Mg atom occupying an Ru site in amorphous Ru<sub>72</sub>B<sub>28</sub>, averaged over sites by PBEsol on r²SCAN geometries (remark: not checked against measurements; a learned potential made the glass; some hops differ from the host atom's; only 1 site gave a value; sites were chosen for an easy hop of the host's atom) → energy gained on bringing a Ru vacancy from far away to a neighbouring site 0.22 eV